First-principles data

r2SCAN+rVV10 run on clean copper (111) surface, HfCl4 adsorbed on a full inhibitor layer of p-toluidine (bound by toluidine → C7H8N* + ½ H2; 4.0 per nm²), 1.48 nm² cell (remark: not checked against measurements) finished: non-dissociative adsorption energy (negative if bound) = -0.35 eV
transition-state theory on optB88-vdW//r2SCAN+rVV10 run on clean ruthenium (0001) surface, reaction Ru(tmm)(CO)3 → C7H5O3Ru* + H* (by C-H scission; Ru(tmm)(CO)3 = tricarbonyl(trimethylenemethane)ruthenium) at a full inhibitor layer of 1,3-diisopropylimidazol-2-ylidene (bound by IiPr → C9H15N2* + ½ H2; 1.9 per nm²), less one molecule per cell,, 1.57 nm² cell, gas at 10 Pa (remark: not checked against measurements; other bonds change too; with estimated vibrations) finished: log k (base 10, k in s⁻¹) for the surface reaction from the adsorbed state at 250 °C = 12.4
ωB97M-V//r2SCAN+rVV10 run on methylated amorphous SiO2 (a model of SiOCH), with 2.8 Si-CH3 and 1.4 OH per nm², carrying the product of O-H* + Mo(MeCp)(CO)2(NO) → O-Mo(CO)2(NO)* + MeCpH, reaction Mo(CO)2(NO)* + H2 → Mo(CO)(NO)(H2)* + CO, 1.45 nm² cell (remark: not checked against measurements; one patch of a glass that a learned potential made; the slab may have a lower form) finished: reaction energy to the adsorbed products, relative to the separated reactants = 0.85 eV, net reaction energy with reactants and products at infinite separation = 0.94 eV, E_des of the gaseous product = 0.09 eV
r2SCAN+rVV10 run on bare TaN(100) (cubic, distorted), reaction Hf(NMe2)4 → C8H23HfN4* + H* (by C-H scission, on the surface's metal atoms; Hf(NMe2)4 = tetrakis(dimethylamido)hafnium) at a full inhibitor layer of bis(dimethylamino)dimethylsilane (bound by SiMe2(NMe2)2 → SiC4H12N* + C2H6N*; 1.3 per nm²), less one molecule per cell,, 1.54 nm² cell (remark: not checked against measurements; the ideal slab's distortion is peculiar to this cell) finished: surface reaction barrier starting from the adsorbed state = 0.17 eV
r2SCAN+rVV10 run on OH-terminated amorphous HfO₂ (6.7 OH nm⁻²), inhibitor layer of FC6H4NH2 (bound by FC6H4NH2 + OH* → C6H5NF* + H2O), 1.19 nm² cell, 0.8 molecules per nm² (remark: one patch of a glass that a learned potential made) finished: fractional surface coverage by the molecules' van der Waals spheres = 0.29, diameter of the largest pinhole in the layer = 7.8 Å, average layer height above the surface, taken at the molecules' uppermost atoms = 3.0 Å
optB88-vdW//r2SCAN+rVV10 run on clean (100) surface of TiN, reaction [C6H5O]* + MoCl5 → Cl* + [C6H5O]MoCl4 at a full inhibitor layer of phenol (bound by phenol → C6H5O* + ½ H2; 5.6 per nm²), 1.78 nm² cell (remark: not checked against measurements; from a constrained structure, not a true saddle) finished: transition-state energy relative to the separated reactants = 5.12 eV
transition-state theory on HSE06-D3(BJ)//r2SCAN+rVV10 run on hydroxylated monoclinic ZrO2(-111), with 4.5 bridging OH per nm², carrying the product of O-H* + Ru(PhEt)(Et-chd) → O-Ru(PhEt)(Et-chd·H)*, reaction Ru(PhEt)(Et-chd·H)* + H2 → RuH(PhEt)* + Et-chd·H2, 1.33 nm² cell, gas at 10 Pa (remark: not checked against measurements; a lower path may exist; its electronic state is in doubt; the saddle may be that of another motion; with estimated vibrations) finished: base-10 logarithm of the per-site net rate in s⁻¹ at 150 °C, assuming no competing reactions = -9.9, base-10 logarithm of the per-site net rate in s⁻¹ at 250 °C, assuming no competing reactions = -7.0, base-10 logarithm of the per-site net rate in s⁻¹ at 350 °C, assuming no competing reactions = -5.1, base-10 logarithm of the per-site net rate in s⁻¹ at 450 °C, assuming no competing reactions = -3.7
transition-state theory on optB88-vdW//r2SCAN+rVV10 (no better than guessing on published processes) run on H(1 ML, fcc hollows)/Ru(0001) vs. amorphous SiO₂ with 4.1 OH nm⁻², initial uptake of tricarbonyl(trimethylenemethane)ruthenium with no inhibitor, precursor at 10 Pa (remark: r2SCAN+rVV10 missed its lab check on sticking probabilities; first steps on ideal surfaces, not a film's selectivity; one patch of a glass that a learned potential made; the reference surface relaxed to a lower form; the slab has a lower form; this approach missed its lab check on selectivity) finished: log10 of the H/Ru-to-SiO₂ uptake rate ratio at 150 °C = -11.3
transition-state theory on rev-vdW-DF2//r2SCAN+rVV10 run on clean tungsten (110) surface, dimethylbis(methylcyclopentadienyl)hafnium adsorbed on a full inhibitor layer of (dimethylamino)trimethylsilane (bound by SiMe3(NMe2) → SiC5H14N* + ½ H2; 2.0 per nm²), less one molecule per cell,, 1.48 nm² cell (remark: not checked against measurements; with estimated vibrations) finished: Arrhenius parameter E_a of molecular desorption at 250 °C = 1.81 eV, lg(k_des/s⁻¹), molecular desorption, T = 150 °C = -1.4, lg(k_des/s⁻¹), molecular desorption, T = 250 °C = 2.7, lg(k_des/s⁻¹), molecular desorption, T = 350 °C = 5.5
optB88-vdW//r2SCAN+rVV10 run on wurtzite CoO(0001) with 5.7 bridging OH per nm² (a model of cobalt's native oxide), reaction Mo(cht)(CO)3 → C10H7MoO3* + H* (by C-H scission, and then H2O leaves to the gas, taking the surface's OH with it; Mo(cht)(CO)3 = tricarbonyl(cycloheptatriene)molybdenum), 1.40 nm² cell (remark: r2SCAN+rVV10 missed its lab check on barriers; a lower path may exist; this method nearly closes the oxide's gap) finished: transition-state energy relative to the separated reactants = 0.17 eV
transition-state theory on HSE06-D3(BJ)//r2SCAN+rVV10 run on amorphous Al2O3 with 7.2 OH per nm², trimethylindium adsorbed on a full inhibitor layer of (dimethylamino)trimethylsilane (bound by SiMe3(NMe2) + H* → SiC3H9* + C2H7N; 2.7 per nm²), less one molecule per cell,, 1.11 nm² cell (remark: not checked against measurements; one patch of a glass that a learned potential made; the slab has a lower form; with estimated vibrations) finished: Arrhenius parameter E_a of molecular desorption at 250 °C = 1.32 eV, lg(k_des/s⁻¹), molecular desorption, T = 150 °C = 4.2, lg(k_des/s⁻¹), molecular desorption, T = 250 °C = 7.2, lg(k_des/s⁻¹), molecular desorption, T = 350 °C = 9.2
transition-state theory on rev-vdW-DF2//r2SCAN+rVV10 run on a-WO₃ with 4.1 OH/nm² (W native oxide model), reaction C4H10O3P* + H2 → BuPO3H2 + H* at a full inhibitor layer of butylphosphonic acid (bound by BuPO3H2 + OH* → PC4H10O3* + H2O; 1.4 per nm²), 1.46 nm² cell, gas at 10 Pa (remark: r2SCAN+rVV10 missed its lab check on layers' densities and losses; a lower path may exist; one patch of a glass that a learned potential made; other bonds change too) finished: base-10 logarithm of the per-site net rate in s⁻¹ at 150 °C, assuming no competing reactions = -23.2, base-10 logarithm of the per-site net rate in s⁻¹ at 250 °C, assuming no competing reactions = -18.3, base-10 logarithm of the per-site net rate in s⁻¹ at 350 °C, assuming no competing reactions = -15.0, base-10 logarithm of the per-site net rate in s⁻¹ at 450 °C, assuming no competing reactions = -12.6
r2SCAN+rVV10 run on clean (100) surface of TiC, reaction HfCp(NMe2)3 → Hf(NMe2)3* + C5H5* (HfCp(NMe2)3 = (cyclopentadienyl)tris(dimethylamido)hafnium), 1.21 nm² cell (remark: this method missed its lab check on barriers; a higher saddle may lie on the way; a structure isn't fully relaxed; the saddle covers only part of the step) finished: surface reaction barrier starting from the adsorbed state = 1.20 eV, transition-state energy relative to the separated reactants = -0.44 eV
transition-state theory on rev-vdW-DF2//r2SCAN+rVV10 run on bare Mo(110), MoF6 adsorbed on a full inhibitor layer of butylphosphonic acid (bound by BuPO3H2 → PC4H10O3* + ½ H2; 5.9 per nm²), 1.54 nm² cell, gas at 10 Pa (remark: not checked against measurements; each molecule is taken to wait as the bound ion; the adsorbed precursor is ionized, so this holds only at about one per cell; with estimated vibrations) finished: log10 of the fractional coverage of physisorbed or chemisorbed intact molecules in equilibrium with the gas at 400 °C, not counting reactions = -2.5
transition-state theory on HSE06-D3(BJ)//r2SCAN+rVV10 run on GaN(0001) with θ(OH) = 0.75 and θ(H₂O) = 0.25 per top-layer Ga atom, tetrakis(dimethylamido)hafnium adsorbed, 1.05 nm² cell (remark: not checked against measurements; a lower, reacted state exists; the polar slab has an unscreened field; the slab has a lower form) finished: lg(k_des/s⁻¹), molecular desorption, T = 150 °C = 11.8
r2SCAN+rVV10 run on Ge(100)-(2×1), with one H on each dimer atom, reaction HfCl4 → HfCl3* + Cl*, 1.28 nm² cell finished: Hf–Ge bond length of the newly formed bond in the product = 2.60 Å, Cl–Ge bond length of the newly formed bond in the product = 2.18 Å